Calculations on tetragonal MgCd₄O₅ [#87] (+2% uniaxial strain along [100], other dimensions held) with HSE06 hybrid DFT (remark: doubtful: two programs disagree under PBEsol) yield a strain energy per atom of 2.897 meV atom⁻¹.
With PET-OMAD-S (machine-learned potential), we obtain for Pt2Mo-type VNi₂ [#71] (+2.4% biaxial strain in the (001) plane) a strain energy per atom of 15.49 meV atom⁻¹ and an average in-plane stress (tensile positive) of 9.038 GPa.
Calculations on cubic Cs₂RbAsF₆ [#225] (-1.2% biaxial strain in the (110) plane) with r2SCAN meta-GGA yield a strain energy per atom of 1.389 meV atom⁻¹ and an average in-plane stress (tensile positive) of -0.692 GPa.
Calculations on monoclinic PtSi₂O₄ [#14] (-3% uniaxial strain along [100], other dimensions held) with r²SCAN+rVV10 yield a strain energy per atom of 14.30 meV atom⁻¹ and an applied uniaxial stress (σ > 0 for tension) of -14.46 GPa.
With SevenNet-0 (machine-learned potential), we obtain for tetragonal Cu₂MnGeS₄ [#121] (+1% biaxial strain in the (001) plane) a strain energy per atom of 0.704 meV atom⁻¹ and an average in-plane stress (tensile positive) of 0.591 GPa.
With r2SCAN meta-GGA, we obtain for orthorhombic perovskite BaTiO₃ (+3% shear strain between [010] and [100]) a strain energy per atom of 4.533 meV atom⁻¹ and a τ of 3.717 GPa.
With PET-OMat-S (machine-learned potential), we obtain for trigonal RuRh₄Ni₅ [#156] (+0.75% biaxial strain in the (0001) plane) a strain energy per atom of 1.773 meV atom⁻¹ and an average in-plane stress (tensile positive) of 2.934 GPa.
With PET-OMAD-S (machine-learned potential), we obtain for Y3Ni2Ag3 [P-62m] (+1% biaxial strain in the (0001) plane) a strain energy per atom of 1.226 meV atom⁻¹ and an average in-plane stress (tensile positive) of 1.011 GPa.